Relaxed structures from a DFT study of XeF2 adsorbed on fluorinated anatase TiO2(101), with 5.2 terminal F and 5.2 bridging F per nm²

They can include metastable forms and reference structures, such as a clean host or a free molecule. Learned potentials proposed many of the starting structures, and made any amorphous part.

A slab (F26O84Ti48Xe), relaxed in r2SCAN+rVV10 with the first 42 atoms held:
159
Lattice="11.3252 0 0 0 10.2475 0 0 0 36" pbc="T T F"
F 3.767 3.546 5.002
F 7.538 3.544 5.002
F 11.314 3.545 5
F 1.879 8.669 5.002
F 5.65 8.667 5.001
F 9.429 8.669 5.001
F 3.764 1.224 6.089
F 7.542 1.224 6.09
F 11.317 1.224 6.089
F 1.877 6.347 6.089
F 5.652 6.347 6.089
F 9.429 6.348 6.089
Ti 3.766 3.128 6.697
Ti 7.542 3.128 6.697
Ti 11.317 3.127 6.695
Ti 1.878 8.25 6.697
Ti 5.652 8.25 6.696
Ti 9.428 8.251 6.696
O 1.878 3.411 6.979
O 5.653 3.412 6.982
O 9.428 3.411 6.98
O 3.765 8.535 6.982
O 7.541 8.535 6.98
O 11.316 8.536 6.98
O 3.765 4.921 7.495
O 7.541 4.921 7.494
O 11.316 4.92 7.494
O 1.878 10.044 7.495
O 5.653 10.044 7.493
O 9.428 10.045 7.494
Ti 3.766 0.142 7.724
Ti 7.541 0.141 7.724
Ti 11.317 0.142 7.724
Ti 1.879 5.265 7.725
Ti 5.654 5.265 7.725
Ti 9.43 5.266 7.725
O 3.767 1.957 8.402
O 7.542 1.957 8.403
O 11.316 1.958 8.403
O 1.879 7.081 8.402
O 5.655 7.081 8.403
O 9.43 7.081 8.403
O 1.878 4.925 9.567
O 5.654 4.925 9.568
O 9.429 4.925 9.568
O 3.767 10.049 9.568
O 7.541 10.048 9.568
O 11.316 10.049 9.567
Ti 3.766 1.676 10.264
Ti 7.542 1.675 10.264
Ti 11.316 1.676 10.264
Ti 1.879 6.801 10.265
Ti 5.654 6.8 10.264
Ti 9.429 6.799 10.265
O 1.879 2.019 10.467
O 5.654 2.019 10.469
O 9.429 2.019 10.47
O 3.767 7.144 10.468
O 7.542 7.143 10.467
O 11.316 7.144 10.468
O 3.767 3.509 11.022
O 7.541 3.508 11.025
O 11.316 3.509 11.024
O 1.879 8.633 11.025
O 5.654 8.632 11.027
O 9.429 8.633 11.026
Ti 1.879 3.854 11.219
Ti 5.654 3.854 11.221
Ti 9.429 3.855 11.224
Ti 3.767 8.979 11.222
Ti 7.542 8.978 11.222
Ti 11.316 8.979 11.222
O 3.767 0.59 11.907
O 7.542 0.586 11.907
O 11.316 0.589 11.907
O 1.879 5.713 11.904
O 5.656 5.713 11.906
O 9.428 5.713 11.908
O 1.88 3.554 13.091
O 5.651 3.556 13.094
O 9.43 3.558 13.096
O 3.766 8.68 13.095
O 7.542 8.677 13.097
O 11.316 8.679 13.095
Ti 3.767 0.288 13.775
Ti 7.542 0.284 13.775
Ti 11.315 0.287 13.775
Ti 1.878 5.414 13.773
Ti 5.654 5.411 13.772
Ti 9.429 5.409 13.775
O 1.879 0.637 13.975
O 5.654 0.632 13.978
O 9.429 0.631 13.98
O 3.768 5.759 13.975
O 7.542 5.761 13.978
O 11.315 5.76 13.975
O 3.769 2.121 14.545
O 7.542 2.123 14.521
O 11.314 2.122 14.541
O 1.879 7.245 14.539
O 5.655 7.245 14.541
O 9.428 7.246 14.542
Ti 1.878 2.462 14.742
Ti 5.658 2.457 14.748
Ti 3.767 7.584 14.749
Ti 9.426 2.457 14.754
Ti 7.542 7.584 14.752
Ti 11.315 7.584 14.751
O 1.875 4.349 15.42
O 5.661 4.345 15.428
O 9.424 4.346 15.434
O 3.767 9.471 15.43
O 7.539 9.471 15.436
O 11.319 9.471 15.43
O 1.875 2.199 16.606
O 5.687 2.188 16.609
O 9.4 2.186 16.608
O 3.768 7.317 16.609
O 7.543 7.314 16.617
O 11.314 7.316 16.611
Ti 1.877 4.042 17.253
Ti 5.652 4.036 17.256
Ti 9.431 4.023 17.263
Ti 3.767 9.165 17.262
Ti 7.546 9.156 17.268
Ti 11.313 9.165 17.263
O 3.76 4.392 17.473
O 11.32 4.388 17.486
O 1.879 9.489 17.515
O 5.657 9.497 17.519
O 9.427 9.497 17.514
O 7.542 4.337 17.551
O 3.765 0.76 18.007
O 11.318 0.757 18.021
O 1.879 5.886 18.047
O 5.661 5.876 18.02
O 9.422 5.873 18.037
O 7.543 0.753 18.072
Ti 1.879 1.042 18.314
Ti 5.657 1.039 18.332
Ti 3.766 6.163 18.315
Ti 7.543 6.152 18.331
Ti 11.314 6.164 18.323
Ti 9.428 1.035 18.363
F 5.501 2.945 18.893
F 9.569 2.926 18.899
F 1.886 2.951 18.898
F 3.772 8.063 18.908
F 7.544 8.059 18.913
F 11.309 8.067 18.908
F 1.891 0.633 20.012
F 5.588 0.612 20.029
F 9.484 0.551 20.034
F 3.805 5.715 20.007
F 11.305 5.734 20.016
F 7.519 5.75 20.037
F 7.569 2.658 20.567
Xe 6.369 3.258 22.071
F 5.2 3.849 23.558

A slab (F26O84Ti48Xe), relaxed in r2SCAN+rVV10 with the first 42 atoms held:
159
Lattice="11.3252 0 0 0 10.2475 0 0 0 36" pbc="T T F"
F 3.767 3.546 5.002
F 7.538 3.544 5.002
F 11.314 3.545 5
F 1.879 8.669 5.002
F 5.65 8.667 5.001
F 9.429 8.669 5.001
F 3.764 1.224 6.089
F 7.542 1.224 6.09
F 11.317 1.224 6.089
F 1.877 6.347 6.089
F 5.652 6.347 6.089
F 9.429 6.348 6.089
Ti 3.766 3.128 6.697
Ti 7.542 3.128 6.697
Ti 11.317 3.127 6.695
Ti 1.878 8.25 6.697
Ti 5.652 8.25 6.696
Ti 9.428 8.251 6.696
O 1.878 3.411 6.979
O 5.653 3.412 6.982
O 9.428 3.411 6.98
O 3.765 8.535 6.982
O 7.541 8.535 6.98
O 11.316 8.536 6.98
O 3.765 4.921 7.495
O 7.541 4.921 7.494
O 11.316 4.92 7.494
O 1.878 10.044 7.495
O 5.653 10.044 7.493
O 9.428 10.045 7.494
Ti 3.766 0.142 7.724
Ti 7.541 0.141 7.724
Ti 11.317 0.142 7.724
Ti 1.879 5.265 7.725
Ti 5.654 5.265 7.725
Ti 9.43 5.266 7.725
O 3.767 1.957 8.402
O 7.542 1.957 8.403
O 11.316 1.958 8.403
O 1.879 7.081 8.402
O 5.655 7.081 8.403
O 9.43 7.081 8.403
O 1.878 4.925 9.568
O 5.654 4.925 9.568
O 9.429 4.924 9.568
O 3.766 10.049 9.567
O 7.541 10.049 9.568
O 11.316 10.049 9.567
Ti 3.766 1.677 10.264
Ti 7.541 1.676 10.264
Ti 11.316 1.677 10.264
Ti 1.878 6.8 10.265
Ti 5.654 6.8 10.265
Ti 9.428 6.799 10.266
O 1.879 2.02 10.468
O 5.654 2.02 10.468
O 9.429 2.02 10.468
O 3.766 7.142 10.467
O 7.542 7.143 10.469
O 11.316 7.142 10.469
O 3.766 3.509 11.026
O 7.541 3.509 11.026
O 11.316 3.509 11.027
O 1.879 8.633 11.022
O 5.654 8.632 11.024
O 9.429 8.632 11.026
Ti 1.878 3.855 11.223
Ti 5.654 3.855 11.223
Ti 9.428 3.854 11.223
Ti 3.766 8.978 11.219
Ti 7.541 8.979 11.224
Ti 11.316 8.978 11.221
O 3.766 0.589 11.905
O 7.542 0.59 11.908
O 11.315 0.59 11.906
O 1.878 5.713 11.908
O 5.654 5.713 11.908
O 9.429 5.71 11.908
O 1.879 3.556 13.096
O 5.654 3.555 13.096
O 9.428 3.553 13.098
O 3.765 8.678 13.091
O 7.54 8.681 13.096
O 11.319 8.68 13.094
Ti 3.767 0.29 13.773
Ti 7.542 0.286 13.775
Ti 11.316 0.288 13.772
Ti 1.878 5.411 13.776
Ti 5.655 5.411 13.775
Ti 9.428 5.407 13.776
O 1.877 0.636 13.976
O 5.655 0.636 13.976
O 9.428 0.637 13.978
O 3.766 5.761 13.976
O 7.541 5.754 13.98
O 11.316 5.756 13.978
O 3.766 2.121 14.539
O 7.542 2.122 14.543
O 11.316 2.122 14.542
O 1.876 7.245 14.545
O 5.656 7.245 14.541
O 9.428 7.247 14.521
Ti 1.877 2.46 14.749
Ti 3.767 7.586 14.742
Ti 11.312 7.58 14.748
Ti 5.654 2.46 14.751
Ti 9.428 2.461 14.754
Ti 7.544 7.581 14.754
O 1.878 4.347 15.43
O 5.652 4.347 15.431
O 9.431 4.347 15.437
O 3.769 9.473 15.42
O 7.546 9.47 15.434
O 11.309 9.469 15.428
O 1.878 2.193 16.61
O 5.655 2.193 16.611
O 9.426 2.19 16.618
O 3.77 7.323 16.606
O 7.569 7.309 16.608
O 11.284 7.311 16.609
Ti 1.878 4.041 17.262
Ti 5.656 4.041 17.263
Ti 9.424 4.033 17.27
Ti 7.538 9.147 17.263
Ti 3.768 9.165 17.253
Ti 11.318 9.159 17.255
O 3.766 4.365 17.516
O 7.543 4.373 17.514
O 11.313 4.374 17.52
O 1.884 9.515 17.473
O 5.65 9.511 17.487
O 9.428 9.462 17.552
O 7.548 0.749 18.037
O 3.765 0.762 18.048
O 11.309 0.752 18.02
O 1.88 5.884 18.007
O 5.652 5.881 18.022
O 9.427 5.877 18.074
Ti 1.879 1.039 18.316
Ti 5.655 1.04 18.324
Ti 9.427 1.028 18.331
Ti 3.765 6.165 18.315
Ti 11.313 6.163 18.333
Ti 7.54 6.159 18.364
F 1.873 2.939 18.909
F 5.661 2.943 18.909
F 9.426 2.935 18.913
F 7.403 8.05 18.899
F 0.144 8.068 18.893
F 3.757 8.075 18.899
F 1.839 0.589 20.008
F 5.664 0.611 20.017
F 9.451 0.627 20.037
F 0.06 5.734 20.029
F 7.485 5.675 20.035
F 3.753 5.756 20.013
F 9.405 7.776 20.569
Xe 10.611 8.395 22.061
F 0.459 9.005 23.537

A slab (F26O84Ti48Xe), relaxed in r2SCAN+rVV10 with the first 42 atoms held:
159
Lattice="11.3252 0 0 0 10.2475 0 0 0 36" pbc="T T F"
F 3.767 3.546 5.002
F 7.538 3.544 5.002
F 11.314 3.545 5
F 1.879 8.669 5.002
F 5.65 8.667 5.001
F 9.429 8.669 5.001
F 3.764 1.224 6.089
F 7.542 1.224 6.09
F 11.317 1.224 6.089
F 1.877 6.347 6.089
F 5.652 6.347 6.089
F 9.429 6.348 6.089
Ti 3.766 3.128 6.697
Ti 7.542 3.128 6.697
Ti 11.317 3.127 6.695
Ti 1.878 8.25 6.697
Ti 5.652 8.25 6.696
Ti 9.428 8.251 6.696
O 1.878 3.411 6.979
O 5.653 3.412 6.982
O 9.428 3.411 6.98
O 3.765 8.535 6.982
O 7.541 8.535 6.98
O 11.316 8.536 6.98
O 3.765 4.921 7.495
O 7.541 4.921 7.494
O 11.316 4.92 7.494
O 1.878 10.044 7.495
O 5.653 10.044 7.493
O 9.428 10.045 7.494
Ti 3.766 0.142 7.724
Ti 7.541 0.141 7.724
Ti 11.317 0.142 7.724
Ti 1.879 5.265 7.725
Ti 5.654 5.265 7.725
Ti 9.43 5.266 7.725
O 3.767 1.957 8.402
O 7.542 1.957 8.403
O 11.316 1.958 8.403
O 1.879 7.081 8.402
O 5.655 7.081 8.403
O 9.43 7.081 8.403
O 1.878 4.925 9.568
O 5.653 4.925 9.568
O 9.429 4.925 9.567
O 3.766 10.048 9.568
O 7.54 10.048 9.568
O 11.316 10.049 9.568
Ti 3.767 1.675 10.265
Ti 7.541 1.676 10.264
Ti 11.316 1.676 10.264
Ti 1.879 6.8 10.264
Ti 5.654 6.799 10.265
Ti 9.429 6.801 10.265
O 1.879 2.019 10.468
O 5.653 2.019 10.469
O 9.429 2.018 10.468
O 3.766 7.144 10.467
O 7.541 7.144 10.468
O 11.317 7.144 10.468
O 3.766 3.508 11.025
O 7.541 3.509 11.023
O 11.316 3.509 11.022
O 1.879 8.633 11.026
O 5.654 8.632 11.026
O 9.429 8.633 11.026
Ti 1.879 3.854 11.221
Ti 5.654 3.855 11.224
Ti 9.429 3.854 11.219
Ti 3.767 8.978 11.222
Ti 7.541 8.979 11.223
Ti 11.317 8.979 11.222
O 3.766 0.587 11.907
O 7.541 0.589 11.907
O 11.317 0.59 11.907
O 1.881 5.713 11.906
O 5.652 5.713 11.908
O 9.428 5.712 11.905
O 1.876 3.556 13.094
O 5.655 3.558 13.096
O 9.43 3.554 13.091
O 3.767 8.677 13.097
O 7.541 8.679 13.095
O 11.316 8.68 13.095
Ti 3.767 0.284 13.775
Ti 7.54 0.287 13.775
Ti 11.317 0.288 13.775
Ti 1.879 5.411 13.772
Ti 5.654 5.409 13.775
Ti 9.428 5.413 13.773
O 1.879 0.632 13.978
O 5.654 0.631 13.98
O 9.429 0.637 13.975
O 3.766 5.761 13.978
O 7.54 5.76 13.975
O 11.317 5.759 13.975
O 3.766 2.123 14.521
O 7.539 2.122 14.541
O 11.319 2.121 14.545
O 1.879 7.245 14.541
O 5.653 7.246 14.542
O 9.429 7.245 14.539
Ti 1.883 2.457 14.748
Ti 9.428 2.462 14.742
Ti 11.317 7.584 14.749
Ti 5.651 2.457 14.754
Ti 3.767 7.584 14.752
Ti 7.54 7.584 14.751
O 1.886 4.345 15.428
O 5.649 4.346 15.434
O 9.425 4.349 15.42
O 3.764 9.471 15.436
O 7.543 9.471 15.43
O 11.317 9.471 15.43
O 1.912 2.188 16.609
O 5.625 2.186 16.608
O 9.425 2.199 16.606
O 3.768 7.314 16.617
O 7.539 7.316 16.611
O 11.317 7.317 16.609
Ti 1.877 4.035 17.256
Ti 5.656 4.023 17.263
Ti 9.427 4.042 17.253
Ti 3.771 9.156 17.267
Ti 7.538 9.165 17.263
Ti 11.317 9.166 17.262
O 7.545 4.388 17.486
O 11.31 4.392 17.473
O 1.882 9.498 17.519
O 5.651 9.497 17.514
O 9.429 9.489 17.515
O 3.767 4.337 17.552
O 7.543 0.757 18.021
O 11.315 0.76 18.007
O 1.886 5.876 18.019
O 5.646 5.873 18.037
O 9.429 5.886 18.047
O 3.768 0.753 18.072
Ti 1.882 1.039 18.332
Ti 9.429 1.042 18.314
Ti 3.768 6.152 18.331
Ti 7.539 6.164 18.323
Ti 11.316 6.163 18.314
Ti 5.653 1.035 18.363
F 1.725 2.945 18.893
F 5.794 2.926 18.899
F 9.436 2.952 18.898
F 3.769 8.059 18.913
F 7.534 8.067 18.908
F 11.321 8.063 18.907
F 1.813 0.612 20.029
F 5.709 0.55 20.034
F 9.441 0.633 20.012
F 0.03 5.716 20.007
F 3.743 5.75 20.037
F 7.53 5.734 20.016
F 3.794 2.659 20.564
Xe 2.598 3.248 22.075
F 1.433 3.827 23.57

A slab (F26O84Ti48Xe), relaxed in r2SCAN+rVV10 with the first 42 atoms held:
159
Lattice="11.3252 0 0 0 10.2475 0 0 0 36" pbc="T T F"
F 3.767 3.546 5.002
F 7.538 3.544 5.002
F 11.314 3.545 5
F 1.879 8.669 5.002
F 5.65 8.667 5.001
F 9.429 8.669 5.001
F 3.764 1.224 6.089
F 7.542 1.224 6.09
F 11.317 1.224 6.089
F 1.877 6.347 6.089
F 5.652 6.347 6.089
F 9.429 6.348 6.089
Ti 3.766 3.128 6.697
Ti 7.542 3.128 6.697
Ti 11.317 3.127 6.695
Ti 1.878 8.25 6.697
Ti 5.652 8.25 6.696
Ti 9.428 8.251 6.696
O 1.878 3.411 6.979
O 5.653 3.412 6.982
O 9.428 3.411 6.98
O 3.765 8.535 6.982
O 7.541 8.535 6.98
O 11.316 8.536 6.98
O 3.765 4.921 7.495
O 7.541 4.921 7.494
O 11.316 4.92 7.494
O 1.878 10.044 7.495
O 5.653 10.044 7.493
O 9.428 10.045 7.494
Ti 3.766 0.142 7.724
Ti 7.541 0.141 7.724
Ti 11.317 0.142 7.724
Ti 1.879 5.265 7.725
Ti 5.654 5.265 7.725
Ti 9.43 5.266 7.725
O 3.767 1.957 8.402
O 7.542 1.957 8.403
O 11.316 1.958 8.403
O 1.879 7.081 8.402
O 5.655 7.081 8.403
O 9.43 7.081 8.403
O 1.878 4.925 9.568
O 5.653 4.925 9.567
O 9.429 4.925 9.568
O 3.766 10.049 9.568
O 7.541 10.048 9.568
O 11.316 10.048 9.567
Ti 3.765 1.676 10.265
Ti 7.542 1.676 10.264
Ti 11.316 1.676 10.264
Ti 1.878 6.799 10.265
Ti 5.654 6.801 10.265
Ti 9.429 6.799 10.265
O 1.878 2.019 10.469
O 5.654 2.019 10.468
O 9.429 2.019 10.469
O 3.766 7.143 10.468
O 7.542 7.143 10.469
O 11.316 7.143 10.468
O 3.766 3.509 11.023
O 7.542 3.509 11.024
O 11.316 3.508 11.027
O 1.878 8.632 11.025
O 5.654 8.633 11.026
O 9.429 8.632 11.026
Ti 1.878 3.855 11.224
Ti 5.654 3.854 11.219
Ti 9.429 3.855 11.224
Ti 3.766 8.979 11.221
Ti 7.542 8.979 11.222
Ti 11.316 8.978 11.222
O 3.765 0.59 11.907
O 7.542 0.589 11.907
O 11.317 0.586 11.907
O 1.877 5.713 11.908
O 5.654 5.712 11.905
O 9.431 5.713 11.908
O 1.881 3.556 13.097
O 5.654 3.554 13.091
O 9.426 3.556 13.097
O 3.765 8.68 13.095
O 7.542 8.68 13.095
O 11.316 8.676 13.097
Ti 3.765 0.289 13.775
Ti 7.542 0.289 13.775
Ti 11.316 0.284 13.774
Ti 1.879 5.409 13.776
Ti 5.654 5.414 13.773
Ti 9.429 5.409 13.776
O 1.878 0.632 13.979
O 5.654 0.639 13.973
O 9.429 0.632 13.979
O 3.765 5.759 13.976
O 7.543 5.759 13.976
O 11.316 5.759 13.979
O 3.763 2.121 14.546
O 7.544 2.121 14.546
O 11.316 2.123 14.521
O 1.878 7.246 14.542
O 5.654 7.245 14.538
O 9.43 7.245 14.542
Ti 5.653 2.462 14.742
Ti 3.765 7.585 14.748
Ti 7.542 7.585 14.748
Ti 1.874 2.457 14.754
Ti 9.433 2.457 14.753
Ti 11.316 7.583 14.753
O 1.871 4.344 15.435
O 5.654 4.349 15.419
O 9.437 4.344 15.435
O 3.768 9.472 15.428
O 7.539 9.472 15.428
O 11.316 9.471 15.435
O 1.843 2.184 16.611
O 5.653 2.2 16.606
O 9.465 2.184 16.611
O 3.763 7.319 16.609
O 7.544 7.319 16.609
O 11.316 7.314 16.618
Ti 1.881 4.028 17.265
Ti 5.653 4.045 17.252
Ti 9.426 4.029 17.265
Ti 3.763 9.169 17.261
Ti 7.544 9.169 17.261
Ti 11.316 9.153 17.265
O 3.771 4.392 17.478
O 7.536 4.393 17.477
O 1.875 9.502 17.511
O 5.654 9.492 17.514
O 9.432 9.502 17.511
O 11.316 4.331 17.565
O 3.767 0.76 18.014
O 7.54 0.761 18.012
O 1.871 5.874 18.031
O 5.654 5.89 18.038
O 9.436 5.874 18.031
O 11.316 0.749 18.077
Ti 1.875 1.039 18.349
Ti 5.654 1.044 18.311
Ti 9.432 1.039 18.348
Ti 11.316 6.149 18.343
Ti 3.765 6.167 18.315
Ti 7.542 6.167 18.314
F 2.047 2.93 18.896
F 9.26 2.931 18.896
F 5.654 2.955 18.898
F 3.756 8.07 18.906
F 7.551 8.07 18.905
F 11.316 8.062 18.915
F 1.952 0.552 20.032
F 5.655 0.637 20.011
F 9.353 0.554 20.032
F 3.755 5.737 20.01
F 7.551 5.737 20.01
F 11.316 5.757 20.044
F 11.317 2.511 20.456
Xe 11.316 1.929 22.386
F 11.314 1.376 24.288

A slab (F26O84Ti48Xe), relaxed in r2SCAN+rVV10 with the first 42 atoms held:
159
Lattice="11.3252 0 0 0 10.2475 0 0 0 36" pbc="T T F"
F 3.767 3.546 5.002
F 7.538 3.544 5.002
F 11.314 3.545 5
F 1.879 8.669 5.002
F 5.65 8.667 5.001
F 9.429 8.669 5.001
F 3.764 1.224 6.089
F 7.542 1.224 6.09
F 11.317 1.224 6.089
F 1.877 6.347 6.089
F 5.652 6.347 6.089
F 9.429 6.348 6.089
Ti 3.766 3.128 6.697
Ti 7.542 3.128 6.697
Ti 11.317 3.127 6.695
Ti 1.878 8.25 6.697
Ti 5.652 8.25 6.696
Ti 9.428 8.251 6.696
O 1.878 3.411 6.979
O 5.653 3.412 6.982
O 9.428 3.411 6.98
O 3.765 8.535 6.982
O 7.541 8.535 6.98
O 11.316 8.536 6.98
O 3.765 4.921 7.495
O 7.541 4.921 7.494
O 11.316 4.92 7.494
O 1.878 10.044 7.495
O 5.653 10.044 7.493
O 9.428 10.045 7.494
Ti 3.766 0.142 7.724
Ti 7.541 0.141 7.724
Ti 11.317 0.142 7.724
Ti 1.879 5.265 7.725
Ti 5.654 5.265 7.725
Ti 9.43 5.266 7.725
O 3.767 1.957 8.402
O 7.542 1.957 8.403
O 11.316 1.958 8.403
O 1.879 7.081 8.402
O 5.655 7.081 8.403
O 9.43 7.081 8.403
O 1.879 4.923 9.567
O 5.654 4.926 9.569
O 9.432 4.923 9.562
O 3.767 10.048 9.567
O 7.54 10.046 9.569
O 11.313 10.048 9.567
Ti 3.767 1.672 10.266
Ti 7.549 1.671 10.271
Ti 11.312 1.672 10.271
Ti 1.875 6.801 10.264
Ti 5.655 6.803 10.264
Ti 9.425 6.797 10.274
O 1.88 2.017 10.468
O 5.655 2.018 10.469
O 9.431 2.013 10.47
O 3.766 7.144 10.463
O 7.537 7.149 10.461
O 11.315 7.143 10.464
O 3.768 3.508 11.022
O 7.544 3.508 11.019
O 11.318 3.508 11.023
O 1.877 8.632 11.025
O 5.654 8.632 11.037
O 9.425 8.634 11.03
Ti 5.658 3.849 11.213
Ti 1.88 3.853 11.213
Ti 9.43 3.874 11.216
Ti 3.765 8.977 11.222
Ti 7.539 8.988 11.224
Ti 11.314 8.981 11.218
O 0.001 0.579 11.912
O 3.771 0.583 11.908
O 7.539 0.581 11.913
O 1.882 5.714 11.904
O 5.656 5.716 11.91
O 9.41 5.718 11.9
O 1.885 3.555 13.091
O 5.66 3.552 13.087
O 9.432 3.567 13.08
O 3.753 8.665 13.092
O 7.553 8.667 13.107
O 11.303 8.656 13.088
Ti 3.767 0.273 13.779
Ti 7.559 0.279 13.805
Ti 11.316 0.273 13.799
Ti 1.858 5.389 13.769
Ti 5.654 5.402 13.772
Ti 9.422 5.362 13.806
O 11.306 5.776 13.92
O 1.886 0.625 13.976
O 5.654 0.621 13.98
O 9.436 0.609 13.971
O 3.757 5.759 13.957
O 7.541 5.768 13.973
O 3.771 2.116 14.541
O 7.544 2.122 14.502
O 11.323 2.111 14.518
O 1.87 7.234 14.586
O 5.653 7.237 14.567
O 9.419 7.256 14.608
Ti 5.659 2.439 14.732
Ti 11.313 7.59 14.746
Ti 1.878 2.447 14.75
Ti 9.437 2.47 14.758
Ti 3.765 7.58 14.755
Ti 7.532 7.613 14.758
O 1.836 4.344 15.431
O 5.621 4.335 15.417
O 9.444 4.358 15.427
O 0.02 9.438 15.433
O 3.768 9.447 15.422
O 7.543 9.48 15.464
O 9.411 2.189 16.548
O 1.878 2.179 16.596
O 5.714 2.164 16.601
O 11.285 7.193 16.585
O 3.762 7.283 16.605
O 7.549 7.292 16.622
Ti 9.418 3.834 17.302
Ti 1.85 3.995 17.265
Ti 5.669 4.033 17.256
Ti 3.77 9.134 17.267
Ti 7.625 9.203 17.35
Ti 11.286 9.235 17.327
O 7.535 4.388 17.429
O 3.746 4.343 17.491
O 9.429 9.13 17.497
O 1.932 9.41 17.549
O 5.655 9.538 17.483
O 11.278 4.29 17.576
O 0.058 0.682 17.92
O 3.749 0.761 17.986
O 5.638 5.844 18.032
O 1.853 5.86 18.003
O 9.418 5.913 18.054
O 7.582 0.665 18.324
Ti 1.824 0.993 18.343
Ti 5.588 1.017 18.274
Ti 3.748 6.134 18.3
Ti 7.547 6.133 18.329
Ti 11.279 6.124 18.342
F 1.901 2.905 18.912
F 5.677 2.954 18.884
F 0.081 8.02 18.896
F 3.851 8.027 18.903
F 7.389 8.013 18.914
F 9.116 2.976 18.968
F 1.889 0.559 20.035
F 5.526 0.674 20.012
Ti 8.533 1.19 19.968
F 7.539 5.641 20.008
F 3.706 5.703 20.001
F 11.31 5.693 20.039
F 10.253 1.123 20.31
F 8.169 9.904 20.732
F 7.672 2.273 21.03
Xe 4.027 2.888 21.951

A slab (F26O84Ti48Xe), relaxed in r2SCAN+rVV10 with the first 42 atoms held:
159
Lattice="11.3252 0 0 0 10.2475 0 0 0 36" pbc="T T F"
F 3.767 3.546 5.002
F 7.538 3.544 5.002
F 11.314 3.545 5
F 1.879 8.669 5.002
F 5.65 8.667 5.001
F 9.429 8.669 5.001
F 3.764 1.224 6.089
F 7.542 1.224 6.09
F 11.317 1.224 6.089
F 1.877 6.347 6.089
F 5.652 6.347 6.089
F 9.429 6.348 6.089
Ti 3.766 3.128 6.697
Ti 7.542 3.128 6.697
Ti 11.317 3.127 6.695
Ti 1.878 8.25 6.697
Ti 5.652 8.25 6.696
Ti 9.428 8.251 6.696
O 1.878 3.411 6.979
O 5.653 3.412 6.982
O 9.428 3.411 6.98
O 3.765 8.535 6.982
O 7.541 8.535 6.98
O 11.316 8.536 6.98
O 3.765 4.921 7.495
O 7.541 4.921 7.494
O 11.316 4.92 7.494
O 1.878 10.044 7.495
O 5.653 10.044 7.493
O 9.428 10.045 7.494
Ti 3.766 0.142 7.724
Ti 7.541 0.141 7.724
Ti 11.317 0.142 7.724
Ti 1.879 5.265 7.725
Ti 5.654 5.265 7.725
Ti 9.43 5.266 7.725
O 3.767 1.957 8.402
O 7.542 1.957 8.403
O 11.316 1.958 8.403
O 1.879 7.081 8.402
O 5.655 7.081 8.403
O 9.43 7.081 8.403
O 1.878 4.922 9.569
O 5.654 4.923 9.569
O 9.43 4.921 9.561
O 3.767 10.046 9.569
O 7.538 10.046 9.565
O 11.316 10.047 9.564
Ti 3.767 1.663 10.267
Ti 7.542 1.682 10.28
Ti 11.317 1.684 10.279
Ti 1.879 6.795 10.268
Ti 5.654 6.796 10.268
Ti 9.426 6.8 10.27
O 1.882 2.016 10.473
O 5.652 2.016 10.474
O 9.43 2.019 10.473
O 3.766 7.147 10.458
O 7.537 7.147 10.458
O 11.318 7.145 10.458
O 3.767 3.506 11.024
O 7.538 3.508 11.025
O 11.32 3.508 11.028
O 1.877 8.63 11.031
O 5.655 8.631 11.036
O 9.427 8.636 11.018
Ti 1.887 3.859 11.222
Ti 5.647 3.858 11.222
Ti 9.429 3.87 11.212
Ti 3.766 8.973 11.232
Ti 7.538 8.999 11.186
Ti 11.317 8.994 11.181
O -0.001 0.573 11.91
O 3.767 0.574 11.915
O 7.539 0.574 11.911
O 1.896 5.709 11.91
O 5.636 5.709 11.911
O 9.421 5.721 11.891
O 1.895 3.551 13.102
O 5.647 3.55 13.1
O 9.428 3.572 13.079
O 3.763 8.648 13.102
O 7.552 8.656 13.085
O 11.301 8.651 13.074
Ti 3.767 0.255 13.79
Ti 7.546 0.279 13.821
Ti 11.317 0.274 13.811
Ti 1.873 5.376 13.786
Ti 5.657 5.38 13.784
Ti 9.424 5.389 13.783
O 7.537 5.783 13.892
O 11.314 5.778 13.873
O 1.885 0.614 13.983
O 5.65 0.616 13.981
O 9.433 0.606 13.979
O 3.764 5.773 13.955
O 7.539 2.111 14.503
O 11.323 2.108 14.499
O 3.767 2.103 14.566
O 1.858 7.207 14.643
O 5.672 7.212 14.649
Ti 11.319 7.609 14.642
Ti 9.433 2.457 14.732
O 9.426 7.213 14.662
Ti 7.535 7.625 14.655
Ti 1.882 2.435 14.763
Ti 5.65 2.434 14.761
Ti 3.764 7.567 14.79
O 1.842 4.324 15.447
O 5.651 4.322 15.438
O 9.43 4.375 15.418
O 0.021 9.412 15.427
O 3.771 9.437 15.429
O 7.527 9.437 15.443
O 9.434 2.204 16.528
O 1.832 2.148 16.607
O 5.712 2.149 16.613
O 0.013 7.086 16.571
O 7.51 7.146 16.592
O 3.76 7.273 16.619
Ti 9.418 3.878 17.232
Ti 1.852 3.976 17.289
Ti 5.665 3.986 17.278
O 9.428 8.91 17.3
Ti 3.774 9.17 17.291
Ti 11.236 9.233 17.354
Ti 7.667 9.252 17.383
O 3.755 4.328 17.522
O 7.54 4.331 17.513
O 1.897 9.444 17.507
O 5.666 9.502 17.487
O 11.278 4.269 17.594
O 3.764 0.734 18.011
O 1.84 5.843 18.013
O 5.66 5.85 18.027
O 11.277 0.617 18.09
O 9.418 5.899 18.063
O 7.635 0.63 18.258
Ti 1.812 0.95 18.342
Ti 5.652 0.96 18.347
Ti 3.754 6.13 18.293
Ti 7.553 6.068 18.414
Ti 11.275 6.055 18.426
F 1.879 2.878 18.911
F 5.683 2.891 18.913
F 0.076 7.968 18.878
F 3.802 8.043 18.898
F 7.429 7.98 18.89
F 9.212 2.917 18.95
Ti 9.106 1.173 19.824
F 9.335 9.677 19.939
F 1.918 0.512 20.024
F 5.529 0.511 20.028
F 3.733 5.745 19.997
F 7.534 5.594 20.09
F 11.304 5.617 20.111
F 10.562 1.62 20.68
F 7.874 1.548 20.974
Xe 3.801 2.894 22.019
